Simulation summary

| formula | symmetry | case | theory | remark | result |
|---|---|---|---|---|---|
| (101) twin-boundary diffusion of interstitial F in C54 TiSi$_2$ | - | with a the shortest axis and c the longest | DFT (r2SCAN) | not checked against measurements; some host atoms leave their sites in the lowest form | segregation energy relative to the same defect in bulk TiSi$_2$ (negative = favourable) -0.33 eV |
| 3-atom Fe cluster on the Mo(110) surface | - | lowest form found, unreacted with the surface | r2SCAN+rVV10 | this method missed its lab check | island binding energy per atom with respect to well-separated adatoms (> 0 if bound) 0.24 eV; detachment energy of one atom to an isolated adatom 0.45 eV; ΔE per atom relative to bulk metal 0.42 eV; per-atom atomization energy of the supported cluster, to free atoms and the bare surface 4.47 eV |
| one bromine atom introduced into the amorphous WSi$_2$ structure | - | mean over cells, no tunneling | r2SCAN + harmonic transition-state theory | not checked against measurements; a site's energy may be too low, if the glass itself settled; a most stable site has a host atom moved to another place, and a lower one may have been missed; mostly host atoms move at a saddle, so the prefactor is poor; leaves out a cell with no converged saddle; for H in metallic glasses such barriers are mostly above the measured ones; a learned potential made the glass; may be off by several orders of magnitude | decimal logarithm of diffusivity D in m²·s⁻¹ at T = 25 °C -70.6; decimal logarithm of diffusivity D in m²·s⁻¹ at T = 100 °C -57.8; decimal logarithm of diffusivity D in m²·s⁻¹ at T = 400 °C -35.1 |
| wurtzite AlN | P63mc | Na on Al's site, net spin 2 μB at charge 0 and 1 μB at charge -1, in a metastable form at charge -1 | hybrid DFT (HSE06) | the carrier changes its orbital on the way; such barriers missed their lab check, and real ones can be far lower | ΔE$_b$ for h⁺ capture (Marcus), initial charge state -1 0.22 eV |
| Si$_{30}$B$_8$O$_{72}$ glass (a borosilicate with cation ratio B:Si = 4:15) | - | one NH3 molecule | transition-state theory on PBE0-D3(BJ) on r2SCAN+rVV10 geometries | not checked against measurements; the glass is a bond-switching model; may hold only below about 10^-2 Pa; uncertain by an order of magnitude or more; a real film may be far more permeable; in some cells a lower path may be missing | log10 of the permeability coefficient in mol/(m·s·Pa) at infinite dilution and 25 °C, median over 5 simulation cells -28.1 |
| gaseous C2H6 | - | name: ethane | G0W0@ωB97X-D3(BJ)//ωB97X-D3(BJ) | - | electron binding energy of occupied level 1, numbered downward from the highest with degenerate levels taken together 12.8 eV; electron binding energy of occupied level 2, numbered downward from the highest with degenerate levels taken together 13.2 eV; electron binding energy of occupied level 3, numbered downward from the highest with degenerate levels taken together 15.5 eV |
| amorphous InGaZnO4 | - | O atom (bonded to 3 In and 1 Zn; 3.48 Å from the defect) at an O vacancy holding one H (charge -1; as H on metal; the missing O was bonded to 1 Ga and 3 Zn; nearest metals Zn at 1.6 Å, Zn at 1.8 Å, Ga at 1.9 Å, Zn at 2.0 Å and In at 3.4 Å) | LAK on r2SCAN geometries | such values missed their lab check; a learned potential made the glass; metals trap two of the electrons, and in HSE06 such forms are almost never as stable as charge +1 | nuclear quadrupole coupling constant C_Q of ¹⁷O -2.88 MHz |
| amorphous In-Zn oxide (In:Zn = 1:1) | - | Zn atom (bonded to 4 O; to 5 O without the defect; 3.40 Å from the defect) at an O vacancy (charge 0; the missing O was bonded to 3 In; nearest metals In at 2.0 Å, In at 2.3 Å, In at 2.6 Å, Zn at 3.2 Å and Zn at 3.3 Å) | HSE06 on r2SCAN geometries | such values missed their lab check; a learned potential made the glass; it may ionize in a larger cell | nuclear quadrupole coupling constant C_Q of ⁶⁷Zn 42.3 MHz |
| initially clean diamond(100)-(2×1) with symmetric dimers after adsorption of 7.9 Cl atoms per nm² | - | 1.01 nm² cell | r2SCAN+rVV10 | from a provisional projection; r2SCAN+rVV10's magnetism here may be an artefact | pre-modification mean ICOHP of the C-C back bonds that survive, at surface C that becomes bonded to 1 added Cl -12.84 eV; average back-bond ICOHP to C after surface modification (unbroken bonds, surface C with 1 added Cl) -10.03 eV |
| HCO bound to the Si-terminated (210) face of HfSi (unit cell with b < c < a) | - | - | optB88-vdW//rev-vdW-DF2 | the same calculation in rev-vdW-DF2 missed its lab check | ΔE$_{form}$ with CH$_4$, H$_2$O and H$_2$ gases as the energy reference 0.81 eV |
| Si on Hf's site near the interface of HfO2 on Si(001) | - | 2.4 Å into the amorphous HfO2 from interface 2, the lower (001) face of Si against HfO2, at a site bonded to 7 O | TASK | one site in one model; shallow levels aren't counted | stable charge q for E$_V$ ≤ E$_F$ ≤ E$_C$ of Si 0.00 e |
| amorphous ternary oxide containing gallium and zinc in a mole ratio of 2 to 1 | - | O atom (bonded to 2 Ga and 1 Zn; 2.77 Å from the defect) at an O vacancy (charge +2; the missing O was bonded to 2 Ga and 1 Zn; nearest metals Ga at 1.9 Å, Ga at 2.2 Å, Zn at 2.5 Å, Ga at 3.4 Å and Ga at 3.5 Å) | DFT (r2SCAN) | not checked against measurements; a learned potential made the glass; without the cell's charged background, about 0.2 eV higher per unit of positive charge; with the core hole its sign may differ | initial-state O 1s core-level shift (CLS) from the mean O binding energy in the defect-free film 0.18 eV; initial-state O 1s core-level binding energy shift relative to the same atom in the defect-free structure 0.43 eV |
| amorphous ternary oxide containing gallium and zinc in a mole ratio of 1 to 1 | - | O atom (bonded to 2 Ga and 2 Zn; to 2 Ga and 1 Zn without the defect; 2.59 Å from the defect) at interstitial H (charge -1; as H on metal; nearest metals Ga at 1.6 Å, Zn at 2.2 Å, Ga at 2.5 Å, Zn at 2.9 Å and Zn at 3.0 Å) | HSE06 on r2SCAN geometries | such values missed their lab check; a learned potential made the glass; usually not the lowest form at this charge | nuclear quadrupole coupling constant C_Q of ¹⁷O 3.48 MHz |
| the aqueous cleavage of the Ge-Si bond of Ge(OH)2-Si on an edge of a ten-atom cage cut from silicon and capped with H, as on a (100) face, with Si elsewhere (a cluster model of SiGe) by HF | - | 3 further explicit waters, etchant at 1 mol/L, associative path | B3LYP-D4/C-PCM | this method missed its lab check; ωB97M-V's barriers for Ge and SiGe are far above those from measured etch rates | free energy rise between the two structures that determine the ωB97M-V barrier (25 °C) 129.9 kJ mol⁻¹ |
| breakdown of Hf(NH$_2$)(HF)F already adsorbed on Hf/N-terminated HfN(100) into Hf(NH$_2$)F* and HF* | - | - | harmonic transition-state theory on RPBE//rev-vdW-DF2 | freeing the products takes more than this barrier; a reactant or product has no intact minimum | log10 of the forward rate constant in s⁻¹ at 200 °C 11.6; log10 of the forward rate constant in s⁻¹ at 300 °C 11.8; log10 of the forward rate constant in s⁻¹ at 400 °C 12.0 |
| beta-gallium sesquioxide | #12 | Fe dopant on a Ga site paired with an interstitial H atom, on the Ga site with 6 O neighbours at a mean 2.00 Å, net spin 4 μB at charge +2 and 5 μB at charge +1 | hybrid DFT (HSE06) | the pair isn't bound at some charges; from an extrapolated curve; such values missed their lab check | E$_{rel}$ (q = +2, from the q = +1 geometry) 0.97 eV; Huang–Rhys factor for lattice relaxation after the charge-state change +1 → +2, evaluated in charge state +2 20 |
| GaN (space group P6_3mc) doped with 6.1×10²⁰ cm⁻³ of Zr replacing 1.39% of the Ga atoms | - | periodic array of neutral dopants, at the undoped r2SCAN lattice, no spin-orbit coupling | LAK on r2SCAN geometries | not checked against measurements | band velocity renormalization v/v$_{undoped}$ at the Fermi surface (corrected for Brillouin-zone folding) 0.98; fraction of spectral weight remaining in the unfolded band at the Fermi surface (FS) 97 %; Zr-projected weight of the band at E$_F$ 1.2 %; contribution of the replaced host atom to the band at the Fermi surface before doping 0.5 % |
| substrate-free ZrO$_2$ film with a thickness of 12 cation layers, cut parallel to the (001) plane of the polar Pca21 crystal | - | polar axis c, 1×2 cell, with 1 × (O²⁻ added on the positive face and O²⁻ taken off on the negative face) per 53 Å² cell | r2SCAN+rVV10 | not checked against measurements | vacuum level on the side the polarization points toward minus that on the opposite side -0.18 eV |
| cubic scandium sesquioxide | - | vacancy on the O sublattice paired with an interstitial H atom, charge -1, C1 symmetry | HSE06 at r2SCAN's lattice | - | average H–Sc bond length (2 bonds of the defect H, 80-site supercell, single k-point) 1.985 Å |
| one Bi adatom at the triangular-microfaceted B step of the Cu(111) surface | - | - | transition-state theory on RPBE with r2SCAN+rVV10's prefactor | the same calculation in r2SCAN+rVV10 missed its lab check on barriers; the prefactor is assumed, and may be tenfold off; only a scale, as the barrier is under 3 kT | interlayer mass-transport rate per path, exchange mechanism, downward, at 25 °C 1.6e+11 s⁻¹; interlayer mass-transport rate per path, exchange mechanism, downward, at 100 °C 2.3e+11 s⁻¹; interlayer mass-transport rate per path, exchange mechanism, downward, at 250 °C 3.6e+11 s⁻¹; interlayer mass-transport rate per path, exchange mechanism, downward, at 400 °C 4.5e+11 s⁻¹ |
| aqueous conversion of [MoO3(C6H5O3)(OH)]²⁻ (distorted octahedral, singlet, ligand bound by 1 carbonyl O and 1 phenolic O) to [MoO3(C6H5O3)(OH)(H2O)]²⁻ (octahedral, singlet, ligand bound by 1 phenolic O) | - | balanced by liquid water; ligand, in any protonation state: maltolate | LC-ωPBE-D3(BJ)/SMD//B3LYP-D4 with no outer waters | not checked against measurements | standard free energy change ΔG° at 25 °C 19.8 kJ mol⁻¹ |
| interstitially incorporated Mg in amorphous MoN | - | relaxed from the largest voids, mean over sites | DFT (r2SCAN) | this method missed its lab check; a learned potential made the glass; the glass settled further at some sites; single hops understate the barrier to diffusion | lowest single-hop migration barrier 1.56 eV; solution energy at the easiest hop's saddle against bulk Mg 0.63 eV |
| GaN(0001) with an Cl to top-Ga ratio of 3:4 | - | recoil ejection of Ga from the surface, kick along the outward normal to the Ga atom, which has 3 Ga-N and 2 Ga-Cl bonds to the surface and lies 2.12 Å below the highest atom, 1.05 nm² cell at 0 K | RPBE on r2SCAN geometries | not checked against measurements | unrelaxed removal energy of neutral Ga (all atoms fixed) 8.75 eV |
| amorphous ternary oxide containing gallium and zinc in a mole ratio of 5 to 1 | - | O atom (neighbours Ga at 1.86 Å (which has 3 O), Ga at 1.88 Å (5 O), Ga at 1.96 Å (5 O); 3.44 Å from the defect) at an O vacancy holding one H (charge 0; as H on metal; the missing O was bonded to 3 Ga and 1 Zn; nearest metals Ga at 1.6 Å, Ga at 1.9 Å, Ga at 2.0 Å, Zn at 2.6 Å and Ga at 3.5 Å) | HSE06 on r2SCAN geometries | not checked against measurements; a learned potential made the glass; this form is never the stable one in HSE06 | ¹⁷O a$_{iso}$ -67.9 MHz; smallest-magnitude principal value of the ¹⁷O hyperfine tensor -58.2 MHz; intermediate-magnitude principal value of the ¹⁷O hyperfine tensor -58.9 MHz; largest-magnitude principal value of the ¹⁷O hyperfine tensor -86.7 MHz |
| amorphous SiO$_2$ (densified) | - | reaction Si-O + HCl → Si-Cl + H-O of one molecule with one Si-O bond, at one 1.65 Å bond picked for a low transition state, with the attacked Si bonded to 4 O, and the leaving O to 2 Si at an angle of 116° to the bond, in the product | r2SCAN+rVV10 | the glass is a bond-switching model | r(Si_attacked–O_leaving) 3.41 Å; distance between the attacked Si and the Cl of the molecule 2.01 Å; separation of the migrating hydrogen from the molecule-derived chlorine 3.59 Å; distance between the leaving O and the transferred H 0.97 Å |
| diamond cubic Si | Fd-3m | Sb on Si's site next to Sb on Si's site, net spin 0 μB at charge +2 and 1 μB at charge +1 | DFT (r2SCAN) | the pair isn't bound at some charges; depends on the cell's size; such barriers missed their lab check, and real ones can be far lower | E$_b$ (Marcus), electron capture, q = +2 1.26 eV |
| otherwise saturated H/Si(001)-(2×1) surface | - | reaction Ga(CH3)2* + H* → GaCH3* + CH4(g) (elimination from an adsorbed fragment; the group's CH3 leaves with the other site's H) at neighbouring atoms of two dimers in one row (Ge-Ga(CH3)2 and Ge-H), 2.36 nm² cell | HSE06-D3(BJ)//r2SCAN+rVV10 | its k-points omit Γ, so the gap may be too wide | computed thin-slab band gap including surface states before the reaction 2.42 eV; energy of the slab's highest occupied state with respect to vacuum prior to reaction -5.44 eV; position of the initial slab's lowest empty electronic state relative to E$_{vac}$ -3.03 eV; computed band gap E$_g$ of the thin slab with surface states at the transition-state geometry 2.22 eV; computed E$_{LUMO}$ − E$_{HOMO}$ of the thin slab after the step (surface states counted, any volatile product removed) 2.38 eV; highest occupied level of the slab relative to the vacuum level after the reaction and removal of any gaseous product -5.44 eV |
| elementary step HCOOH* → COOH* + H* on C$_2$H$_5$-covered Ru(10$\bar{1}$5) with 5.9 preadsorbed C$_2$H$_5$ per nm² | - | 1.35 nm² cell | optB88-vdW//rev-vdW-DF2 | not checked against measurements; the layer rearranges into a higher form than its reference, and a lower one may exist; the layer rearranges into a lower form than its reference; the layer has a lower arrangement that the search missed; the search may have missed a lower arrangement of the layer | reaction energy relative to isolated adsorbed species, without coadsorbate interactions -0.67 eV |
| interstitial O near the interfaces of the Si(001)/SiO$_2$/ZrO$_2$ stack | - | 4.7 Å into the amorphous ZrO2 from interface 3, the second interface of SiO2 with ZrO2, bonded to 1 Si + 2 Zr at charge -2 | hybrid DFT (HSE06) | one site in one model; shallow levels aren't counted; includes a wider rearrangement of the stack; the defect moves or rebonds away from this site | stable charge q for E$_V$ ≤ E$_F$ ≤ E$_C$ of Si -2 e |
| two-Si-backed N dangling-bond trap near the Si$_2$N$_2$O-on-Si(001) interface | - | 4.7 Å into the amorphous Si2N2O from interface 2, total charge 0, reaction: N• + H2 → N-H + H | HSE06 + transition-state theory with a kT/h prefactor | one path at one site in one model; the released atom ends up bonded, not free; r2SCAN's zero-point terms may not suit the hybrids; not checked against measurements | zero-point-corrected log10 of the reverse reaction rate in s⁻¹ at 125 °C -0.3; zero-point-corrected log10 of the reverse reaction rate in s⁻¹ at 400 °C 5.3 |
| the reaction Rh(C2H4)2(acac)(g) + 1/2 CH3OH(g) → Rh(s) + Hacac(g) + 2 C2H4(g) + 1/2 HCHO(g) | - | Hacac: acetylacetone (enol), acac: acetylacetonate | rev-vdW-DF2 | this method missed its lab check, putting depositions too far uphill | ΔE$_{rxn}$ (electronic) 0.50 eV; free energy change of the reaction at 200 °C, 1 bar of each gas -1.20 eV; free energy change of the reaction at 300 °C, 1 bar of each gas -1.52 eV; free energy change of the reaction at 400 °C, 1 bar of each gas -1.83 eV |
| Al$_3$O$_3$N with an amorphous structure | - | reaction Al-O + NH3 → Al-NH2 + H-O of one molecule with one Al-O bond, at one 1.78 Å bond picked for a low transition state and for a low product, with the attacked Al bonded to 4 O and 1 N, and the leaving O to 3 Al at angles of 131° and 134° to the bond | transition-state theory on r2SCAN+rVV10 | not checked against measurements; a learned potential made the glass; other bonds change too; the search is unsure in glasses with a metal; the attacked bond doesn't fully break; no tunnelling or back reaction | log₁₀ of the pseudo-first-order rate constant per bond in s⁻¹, in equilibrium with gas at 1 bar and 400 °C -4.2; log₁₀ of the pseudo-first-order rate constant per bond in s⁻¹, in equilibrium with gas at 1 bar and 900 °C -0.4 |